Transverse speed of sound, by material and method

wurtzite CdS (P63mc)
- experiment: 1800 m/s, or 1.8 km/s (hexagonal, class 6mm, piezoelectrically stiffened shear mode v4D)
- calculated, r2SCAN: 1.89 km/s
- calculated, HSE06: 1.994 km/s
- calculated, PBEsol: 1.893 km/s
- calculated, PBE: 1.936 km/s
- calculated, LDA: 1.9 km/s

CaMgSiO4 olivine
- experiment: 3.96 km/s (monticellite)
- calculated, r2SCAN: 4.39 km/s

CsCl-type CsI (Pm-3m)
- experiment: 1.267 km/s (CsCl structure, polycrystal, derived from elastic constants and density, VRH average)
- calculated, PBE: 1.14 km/s
- calculated, r2SCAN+rVV10: 1.41 km/s
- calculated, r2SCAN: 1.304 km/s
- calculated, LDA: 1.413 km/s
- calculated, PBEsol: 1.296 km/s

anorthite (CaAl2Si2O8) (P-1)
- experiment: 3800 m/s, or 3.8 km/s (anorthite, 298 K, average over crystal directions)
- experiment: 3.75 km/s (Ca-feldspar)
- experiment: 3.85 km/s (plagioclase, polycrystal)
- experiment: 3.93 km/s (anorthite, polycrystal, 298 K, hot-isostatic-pressed, ambient pressure, ultrasonic interferometry)
- calculated, r2SCAN: 3.97 km/s